Tricarbonyl(cycloheptatriene)molybdenum adsorbed on a full inhibitor layer of ethanol (bound by EtOH → C2H5O* + ½ H2; 6.7 per nm²), less one molecule per cell, on clean TiN (100) facet (supercell area of 1.78 nm²) was studied in rev-vdW-DF2//r²SCAN+rVV10 (remark: not checked against measurements), where its non-dissociative adsorption energy (negative if bound) equals -0.53 eV.

The reaction C4H7O2* + H2O → nPrCOOH + OH* at a full inhibitor layer of butanoic acid (bound by nPrCOOH → C4H7O2* + ½ H2; 6.1 per nm²) on bare copper(111) (surface cell area 1.48 nm², p = 10 Pa) was studied in transition-state theory on r²SCAN+rVV10 (remark: this method missed its lab check on layers' densities and losses; a higher saddle may lie on the way; a lower path may exist; includes a rearrangement of the surface; may be too slow, as its settled product isn't used), where its Arrhenius activation energy for reaction from the adsorbed state (250 °C) equals 1.16 eV, its base-10 logarithm of the Arrhenius A factor for reaction from the adsorbed precursor state in s⁻¹ at 250 °C equals 13.5 and its log10 of the rate constant from the adsorbed state in s⁻¹ at 250 °C equals 2.4.

The reaction O-H* + ZrCp(NMe2)3 → O-Zr(C5H5)(NMe2)2* + HNMe2 (ZrCp(NMe2)3 = (cyclopentadienyl)tris(dimethylamido)zirconium) at a full inhibitor layer of (dimethylamino)trimethylsilane (bound by SiMe3(NMe2) + H* → SiC3H9* + C2H7N; 2.5 per nm²) on amorphous HfO2 with 6.7 OH/nm² (supercell area of 1.19 nm²) was studied in optB88-vdW//r²SCAN+rVV10 (remark: not checked against measurements; a surface atom is drawn up, over an unknown barrier; an unconfirmed saddle; one patch of a glass that a learned potential made), where its TS energy relative to separated reactants equals 0.85 eV and its barrier height measured from the adsorbed state equals 1.93 eV.

Within r²SCAN+rVV10, tetrakis(dimethylamido)molybdenum adsorbed on a full inhibitor layer of butanethiol (bound by BuSH → C4H9S* + ½ H2; 6.1 per nm²) on bare tungsten(110) (supercell area of 1.48 nm²) (remark: not checked against measurements) is found to have a non-dissociative adsorption energy (negative if bound) of -0.46 eV.

Within transition-state theory on r²SCAN+rVV10, the reaction Ru(EtCp)2 → C14H17Ru* + H* (by C-H scission, with the H going to the surface's O; Ru(EtCp)2 = bis(ethylcyclopentadienyl)ruthenium) at a full inhibitor layer of butanethiol (bound by BuSH → C4H9S* + ½ H2; 5.7 per nm²) on Ru(0001) + (2×2)-O_hcp at θ = 1/4 (surface cell area 1.76 nm², p = 10 Pa) (remark: not checked against measurements; from a constrained structure, not a true saddle; the inhibitors move aside, over an unknown barrier; with estimated vibrations) is found to have an Arrhenius activation energy for reaction from the adsorbed state (250 °C) of 4.73 eV, a base-10 logarithm of the Arrhenius A factor for reaction from the adsorbed precursor state in s⁻¹ at 250 °C of 13.5, a log10 of the rate constant from the adsorbed state in s⁻¹ at 250 °C of -32.1 and a log10 γ (γ = reaction probability per collision) at 250 °C of -46.2.

The reaction O-H* + Mn(iPr-amd)2 → O-Mn(iPr-amd)* + HiPr-amd (Mn(iPr-amd)2 = bis(N,N'-diisopropylacetamidinato)manganese) at a full inhibitor layer of (dimethylamino)trimethylsilane (bound by SiMe3(NMe2) + H* → SiC3H9* + C2H7N; 2.8 per nm²) on amorphous SiO2 with 4.1 OH/nm² (supercell area of 1.45 nm²) was studied in r²SCAN+rVV10 (remark: one patch of a glass that a learned potential made; the slab has a lower form), where its Bader net atomic charge of the reacting O at the saddle point equals -1.54 e, its Bader net atomic charge of the reacting H at the saddle point equals 0.57 e, its Bader net atomic charge of the reacting Mn at the saddle point equals 1.44 e and its Bader net atomic charge of the reacting N at the saddle point equals -1.24 e.

MoF6 adsorbed on a full inhibitor layer of aniline (bound by aniline → C6H6N* + ½ H2; 2.6 per nm²) on bare molybdenum(110) (supercell area of 1.54 nm²) was studied in r²SCAN+rVV10 (remark: not checked against measurements; the adsorbed precursor is ionized, so this holds only at about one per cell), where its non-dissociative adsorption energy (negative if bound) equals -2.11 eV.

Within rev-vdW-DF2//r²SCAN+rVV10, the reaction N-H* + Ru(PhEt)(Et-chd) → N-Ru(PhEt)(Et-chd·H)* (Ru(PhEt)(Et-chd) = (1-ethyl-1,4-cyclohexadiene)(ethylbenzene)ruthenium) on amorphous Si2N2O surface model with NH2, OH and NH groups at respective areal densities of 1.7, 3.4 and 3.4 nm⁻² (supercell area of 1.18 nm²) (remark: not checked against measurements; its edge-sharing tetrahedra may be unusually reactive; one patch of a glass that a learned potential made; the slab has a lower form) is found to have a ΔE, separated reactants → adsorbed products of 0.44 eV.